| Crystal | Space group | Case | Method | Remark | Result |
|---|---|---|---|---|---|
| As-doped InGaZnO$_4$ (R3m, 11.1% of Zn sites substituted, 1.4×10²¹ cm⁻³) | - | crystal whose Ga and Zn sit in distinct layers, charge-neutral dopants in a periodic supercell, lattice of the undoped host from r2SCAN, local symmetry 1, spin-orbit omitted | HSE06 on r2SCAN geometries | not checked against measurements; another form is close in energy, and other methods may prefer it | rigid-band E$_F$ − E$_{CBM}$ of the pure host at equal electron concentration 1.329 eV; density of states at E$_F$ with the host bands unperturbed and E$_F$ shifted to give the same electron concentration 2e+21 per eV per cm³ |
| gas-phase reaction Ru(dmpd)2 + SiH(NH2)3 → RuH(dmpd) + Si(NH2)3(CH(C(CH2)(CH3))2) | - | second reactant: a molecular model of a hydride on nitride; surface modeled: silicon nitride; dmpd: 2,4-dimethylpentadienyl | PW6B95-D3(BJ)//ωB97X-D3(BJ) | not checked against measurements; the saddle lies below the separated products; another of the model's groups binds in the highest saddle, which may lie too low | activation enthalpy at 298 K relative to the separated reactants on the singlet surface 154.0 kJ mol⁻¹ |
| reaction Rh(MeCp)(chd)* → Rh(MeCp)* + chd* on Rh(111) precovered with 7.6 O per nm² | - | 1.57 nm² cell, chd: 1,3-cyclohexadiene | harmonic transition-state theory on rev-vdW-DF2 | this method missed its lab check on clean surfaces' barriers; the layer has a lower arrangement that the search missed; the search may have missed a lower arrangement of the layer; any barrier to entering the layer is left out; DFT didn't follow the whole path; may be too fast, as any rise to the separated fragments isn't counted | log₁₀ of the reaction probability per gas-surface collision at 300 °C, without blocking by the layer -2.3 |
| O-vacancy defect near the interface between Al$_2$O$_3$ and In$_{0.5}$Ga$_{0.5}$As(110) | - | 3.3 Å into the amorphous Al2O3 from interface 2, the lower (110) face of In0.5Ga0.5As against Al2O3, at a site bonded to 3 Al, Fermi level at the VBM of In0.5Ga0.5As, against O2 molecules | HISS | one site in one model; not checked against measurements | E$_f$ (q = 0) 6.84 eV |
| rearranged form of bare β-Ga2O3(010) | - | recoil ejection of O from the surface, kick 25° from the outward normal at a random open azimuth to the O atom, which has 2 O-Ga bonds to the surface and is outermost, 1.37 nm² cell at 0 K | r2SCAN molecular dynamics | not checked against measurements; a weaker kick sends it skimming sideways, and might free it in the end | recoil ejection threshold 9.01 eV; threshold recoil energy as a multiple of the removal energy without relaxation 1.42 |
| O vacancy with added H near the amorphous HfO$_2$/amorphous SiO$_2$ interface | - | 0.8 Å deep in a-SiO$_2$, measured from interface 1 | HSE06 | one site in one model | net spin magnetic moment in charge state +1 0.00 Bohr magnetons; shortest interatomic distance from the H atom to a bonded neighbour, Si, charge state +1 1.466 angstrom; intrinsic atomic orbital charge, H atom, q = +1 -0.22 e |
| GaF3(01-12) at its fivefold site | - | ligand transfer F* + SiCl(CH3)3 → Cl* + SiF(CH3)3, which hands Cl to a top Ga atom (originally bonded to 5 F), 2.01 nm² cell | rev-vdW-DF2//r2SCAN+rVV10 | not checked against measurements | binding energy of the reactant on the surface before reaction (negative if bound) -1.05 eV; ΔE from separated reactants to adsorbed products, prior to desorption -1.25 eV |
| wurtzite-phase Al$_{0.67}$Sc$_{0.33}$N(0001) layer between two aluminum (111) contacts held at the same potential | - | 8 cation planes thick, ordered alloy with zigzag chains of the rarer cation, fcc Al strained to fit the film, abrupt single-domain model, polarized from bottom to top, with one N vacancy in the layer of cation plane 4 from the bottom, one per 55 Å², neutral cell | r2SCAN+rVV10 | not checked against measurements; an electrode reconstructed | uncorrected energy cost of creating a vacancy, taking N$_2$ at 0 K as the reference state 4.96 eV; net electrons gained by the bottom electrode's host atoms from the defect (QTAIM) 0.31; electron donation from the defect to the top electrode (TE) atoms by Bader partitioning 0.08 |
| outdiffusion of chlorine at the IrSi(011) surface with Si termination | - | b < a < c, 1.3×10¹⁴ Cl atoms/cm², outward from the best site 2.15 to 4.3 Å down to the best site in the top 2.15 Å | r2SCAN+rVV10 on rescaled rev-vdW-DF2 geometries | not checked against measurements; a whole plane shifted sideways, so it may depend on the slab's size; metastable, as a structure with a displaced host atom lies lower; the saddle leads to a state with a displaced host atom; not the effective barrier, as the route passes a lower minimum that would trap the atom | transition-state energy relative to the initial state, excluding zero-point energy 1.33 eV |
| low-cristobalite SiO$_2$(101) (single-silanol coverage: 4.9 nm⁻²) | - | band of the Si-O stretch of OH bonded to Al and Si (one mode per cell) at the reacting site after the step O-SiMe3* + Al2Me6 → O-Al2Me5* + SiMe4 (earlier: SiMe3(NMe2) binds at O-H and loses NMe2 as HNMe2), 1.6 nm² supercell | rev-vdW-DF2 | not checked against measurements; the product may have lower forms | out-of-plane IR intensity per cell 41 km/mol |
| reaction Ti(CH3)* → Ti* + CH3* on Si/Ti-terminated C54-TiSi2(131) (axes a < b < c) | - | - | RPBE//rev-vdW-DF2 | - | intrinsic activation energy of the surface step, from the adsorbed reactant 0.90 eV |
| clean Ag(111) surface | - | N atom (in H3N2; bonded to H and N, and to 2 Ag of the surface) of the adsorbed product of the step N2H4 → NHNH2* + H* (N2H4 dissociates at a bond to H), surface coverage 0.87 nm⁻² | r2SCAN ΔSCF on r2SCAN+rVV10 geometries | not checked against measurements; the product may have lower forms | work-function-corrected N 1s BE shift (adsorbate-free surface Φ added) relative to N bonded to 2 H and N in gas-phase N$_2$H$_4$ -3.60 eV; ΔBE_initial(N 1s) vs N bonded to 2 H and N in gas-phase N$_2$H$_4$ (adsorbate-free surface WF added) 0.56 eV; screening contribution to the N 1s binding energy shift with respect to N bound to 2 H and N in gaseous N$_2$H$_4$ (adsorbate-free surface work function added) -4.16 eV |
| pre-reactive complex for the protonolysis reaction Nb(CH$_3$O)$_3$F$_2$ + CH$_3$OH → Nb(CH$_3$O)$_4$F + HF in the gas phase | - | singlet spin state | r2SCAN-D4//ωB97X-D3(BJ) | not checked against measurements | enthalpy minus the summed enthalpies of the isolated reactants, all at 298 K -68.9 kJ mol⁻¹ |
| the reaction SiCl* → Cl* + Si* on Si-terminated tetragonal WSi2(112) precovered with 12.1 O per nm² | - | 1.24 nm² cell | harmonic transition-state theory on RPBE//rev-vdW-DF2 | the surface itself rearranges; the layer rearranges into a higher form than its reference, and a lower one may exist; an adsorbed state may be short-lived; the barrier may be far too high, as the path may not begin at the reactant's lowest pose; the saddle has no imaginary mode on a rigid slab; may include a further rebuilding of the surface | decadic logarithm of the forward rate coefficient in s⁻¹ at 200 °C 5.7; decadic logarithm of the forward rate coefficient in s⁻¹ at 300 °C 6.9; decadic logarithm of the forward rate coefficient in s⁻¹ at 400 °C 7.7 |
| amorphous InGaZnO$_4$ surface with 6.9 OH groups per nm² | - | band of the O-H stretch of weakly hydrogen-bonded OH bonded to Ga and In (one mode per cell) at the reacting site after the step O-H* + Si(OEt)4 → O-Si(OEt)3* + EtOH, 1.2 nm² supercell | PBEsol | not checked against measurements; one small patch, and a learned potential made the glass; the product may have lower forms; rough, from few k-points | IR band intensity per simulation cell (sum over both field directions parallel to the surface) 180 km/mol |
| hydroxylated monoclinic ZrO$_2$(001) slab carrying 7.5 bridging OH groups per square nanometer | - | band of the antisymmetric deformation of CH3 bonded to Si (6 modes per cell) at the reacting site after the step O-H* + SiMe3(NMe2) → O-SiMe3* + HNMe2, 1.1 nm² supercell | PBEsol | such values missed their lab check in r2SCAN+rVV10; the product may have lower forms | intensity-weighted mean harmonic frequency 1390 1/cm |
| 4H-SiC | P63mc | Sc on Si's site next to interstitial C, on the quasi-cubic site of Si, net spin 1 μB at charge 0 and 0 μB at charge -1, in a metastable form at charge -1 | r2SCAN | such barriers missed their lab check, and real ones can be far lower | classical electron trapping barrier from configuration-coordinate potential energy curves, defect charge 0 before capture 0.08 eV; Marcus barrier for electron capture in charge state 0 0.07 eV; Marcus-theory energy barrier to hole capture, initial charge -1 0.64 eV |
| amorphous In2O3 | - | In atom (bonded to 4 O; 3.39 Å from the defect) at an O vacancy holding two H (charge +2; as one H on metal and a hydroxyl; the missing O was bonded to 4 In; nearest metals In at 2.1 Å, In at 2.1 Å, In at 2.4 Å, In at 2.6 Å and In at 3.5 Å) | r2SCAN | not checked against measurements; a learned potential made the glass; without the cell's charged background, about 0.2 eV higher per unit of positive charge; with the core hole its sign may differ | initial-state In 1s core-level shift (CLS) from the mean In binding energy in the defect-free film 0.41 eV; initial-state In 1s core-level binding energy shift relative to the same atom in the defect-free structure 0.07 eV |
| diffusion of the pair of substitutional As and a vacancy on Si sites along the (103)[010] symmetric tilt grain boundary in C11b MoSi2 | - | - | r2SCAN | not checked against measurements | E$_{segr}$ vs the same defect in bulk MoSi$_2$ (<0 = bound) -1.42 eV |
| near-interfacial V_O in an amorphous La$_2$O$_3$/HfO$_2$ bilayer, both layers amorphous | - | interface 1, depth 2.3 Å into a-La$_2$O$_3$, 4 lanthanum neighbors | HSE06 | one site in one model; the glass itself may hold the carrier; includes a wider rearrangement of the stack; a lower structure may be missing; this method missed its lab check; includes rebonding | mass-weighted atomic displacement on charge capture or emission, ΔQ (+2/0) 21.6 amu^½ Å |
| AsGa | No. 216 | ordered alloy with P on 1 of 8 As sites, neutral Ga$_8$As$_7$P supercell, space group F-43m, (111)[11-2] shear, all other stress components relaxed | r2SCAN | - | τ$_{true}$ at shear strain γ = 42% 6.51 GPa; τ$_{true}$ at shear strain γ = 45.5% 6.40 GPa; τ$_{true}$ at shear strain γ = 49% 6.20 GPa |
| amorphous In-Ga-Zn oxide (In:Ga:Zn = 2:1:3) | - | Zn atom (bonded to 4 O; 3.82 Å from the defect) at an O vacancy (charge 0; the missing O was bonded to 2 In and 1 Zn; nearest metals Zn at 1.3 Å, In at 2.1 Å, In at 2.2 Å, Ga at 2.9 Å and Ga at 3.0 Å) | r2SCAN | such values missed their lab check; a learned potential made the glass | ⁶⁷Zn quadrupolar coupling constant C_Q 20.9 MHz; η$_Q$ 0.42 |
| Hf$_{0.5}$Zr$_{0.5}$O$_2$ in the tetragonal P42/nmc phase with 6.25% yttrium and 3.12% tungsten substitution on the cation sublattice | - | stress-free, Zr$_{15}$Hf$_{14}$Y$_2$WO$_{64}$ SQS supercell, one configuration | r2SCAN | the same calculation in r2SCAN+rVV10 missed its lab check | total energy relative to the ferroelectric orthorhombic phase (Pca21) 30.1 meV per formula unit |
| a-In-Ga-O (cation ratio In:Ga = 3:1) | - | O atom (neighbours In at 2.05 Å (which has 5 O), In at 2.11 Å (6 O), In at 2.12 Å (5 O)), defect-free quenched configuration #8, spectral broadening 1 eV, measured ZnO peak used as the energy calibration standard | LAK with a full core hole on r2SCAN geometries | such values missed their lab check; a learned potential made the glass | photon energy at which the O K-edge absorption cross section first reaches 0.25 Mb 531.24 eV; O K-edge XAS centroid (528–548 eV) 538.34 eV; position of the 1st of 5 absorption peaks at the O K edge 532.9 eV; absorption peak position E$_{peak}$ at the O K edge (peak 2 of 5) 535.6 eV; O K-edge XAS peak energy E$_{peak}$ (3rd of 5) 539.3 eV; O K-edge XANES peak energy (peak 4 of 5) 541.5 eV |